Calculations on Dy incorporated on the Lu sublattice (Dy_Lu) in scheelite-type LuVO4 in I41/a (1/4 substitution) with SCAN+rVV10 (remark: doubtful) yield a calculated largest gap near EF of 1.550 eV and a calculated E_LUMO − E_HOMO of 1.550 eV. As measured, undoped LuVO4 (I41/amd) has a band gap of 3.8 eV (single crystal). With MS-PBEl, we obtain for I substituting for S (site 2 of 3) in ZrS3 in P21/m (1 in 24) a calculated E_LUMO − E_HOMO of 0.000 eV.